| formula | space group | functional | remark | formation energy from the elements [eV per atom] | measured |
|---|---|---|---|---|---|
| Hf₄ZnC₃ | P6₃/mmc | OFR2 | doubtful: it includes the strain energy of another functional's geometry | -0.91 | - |
| HfZrSnSe₆ | P3m1 | LAK | doubtful: it includes the strain energy of another functional's geometry | -0.70 | - |
| Ti₂Pd₃Au₄ | C2/m | PBEsol | - | -0.50 | - |
| β-HgS | - | rev-vdW-DF2 | - | -0.20 | formation enthalpy = -12.9 kcal/mol, or -0.2797 eV/atom (metacinnabar) |
| C₂H₅N₃O₃ | Cc | r2SCAN+rVV10 | doubtful: it includes the strain energy of another functional's geometry | -0.47 | - |
| CuAgPO₃ | Pc | HSE06 | - | -1.26 | - |
| CuIn₂BiSe₂ | I4̄m2 | r2SCAN | - | -0.32 | - |
| PtTa₂Te₆ | C2/m | PET-MAD-S 1.6 (machine-learned potential) | doubtful: it includes the strain energy of another functional's geometry | -0.43 | - |
| BaAg₂GeS₄ | I222 | PBEsol | - | -0.81 | - |
| Li2Bi2ZrO4Se2 | I4/mmm | MACE-MPA-0 (machine-learned potential) | doubtful: it includes the strain energy of another functional's geometry | -1.71 | - |
| CdSbS2Cl | C2/m | r2SCAN | - | -0.75 | - |
| LaZnAl₂Ge | I4mm | vdW-DF-C09 | - | -0.48 | - |
| ordered Sn₀.₅Si₀.₅Pb₇ | R3m | PET-MAD-S 1.6 (machine-learned potential) | - | 0.22 | - |
| Ta₂Ga₃ | P1̄ | r2SCAN | - | -0.18 | - |
| Mg₂Al | P2₁/m | SevenNet-l3i5 (machine-learned potential) | - | 0.01 | - |
| Zr3ScPt4Pd8 | I4/mmm | PET-OMat-S (machine-learned potential) | - | -0.94 | - |
| Ti2MoPt | P4/mmm | RPA@r2SCAN | - | -0.59 | - |
| La₂AgPb | Fm3̄m | optB86b-vdW | - | -0.46 | - |
| KLiCrO₄ | I4̄ | HSE06 | - | -1.86 | - |
| TaMoReSe₆ | Cm | rev-vdW-DF2 | - | -0.65 | - |
| TaWMo₂S₈ | P3m1 | r2SCAN+D3(BJ) | - | -1.09 | - |
| Co₂PtPdSi₂ | P4̄m2 | r2SCAN | - | -0.41 | - |
| Co₃AgCu₄ | Pmm2 | PBEsol | - | 0.20 | - |
| CrIrTe | Cmcm | r2SCAN+rVV10 | doubtful: it includes the strain energy of another functional's geometry | -0.17 | - |